Calculated properties

Within r²SCAN+U+rVV10, Cs3LiCr2Cl9 (C2/m) is found to have a formation energy of -1.89 eV per atom. Sn2GeS4 (P21/c) was studied in r²SCAN+rVV10, where its formation energy equals -0.45 eV per atom. Within DFT (r2SCAN), La$_{3}$Ce$_{2}$UN$_{6}$ (C2/m) is found to have a formation energy of -1.64 eV per atom. V$_{3}$Rh (Immm) was studied in DFT (r2SCAN), where its formation energy equals -0.29 eV per atom. Within DFT (r2SCAN), MgZrRh$_{2}$ (Fm$\bar{3}$m) is found to have a formation energy of -0.85 eV per atom. Within DFT (r2SCAN), Pd2PtIn (Pmmn) is found to have a formation energy of -0.45 eV per atom. Within DFT (r2SCAN), VCoRuIr (Pmmm) is found to have a formation energy of -0.25 eV per atom. Within r²SCAN+rVV10, Na2CaUSe4 (P2/m) is found to have a formation energy of -1.72 eV per atom. Pd$_{14}$AlSn (P4/mmm) was studied in DFT (r2SCAN), where its formation energy equals -0.29 eV per atom. Within r²SCAN+U, Pb$_{4}$CrSb$_{3}$O$_{13}$ (R3m) is found to have a formation energy of -1.70 eV per atom. BaLa$_{2}$Co (P$\bar{3}$m1) was studied in DFT (r2SCAN), where its formation energy equals 0.04 eV per atom. BaRh$_{2}$Ga$_{9}$ (P6/mmm) was studied in DFT (r2SCAN), where its formation energy equals -0.49 eV per atom. Within r²SCAN+U, PbFe$_{2}$(SeO$_{3}$)$_{4}$ (P1) is found to have a formation energy of -1.21 eV per atom. Within DFT (r2SCAN), MoFe$_{5}$Pt$_{6}$ (Immm) is found to have a formation energy of -0.31 eV per atom. Within DFT (r2SCAN), Li3Rh2PuS6 (C2/m) is found to have a formation energy of -1.26 eV per atom. PtZn$_{3}$ (Pmmn) was studied in DFT (r2SCAN), where its formation energy equals -0.42 eV per atom.